crystal; symmetry; method; formation energy [eV atom⁻¹]
yttrium ruthenate (Y2Ru2O7); No. 227; r²SCAN; -2.5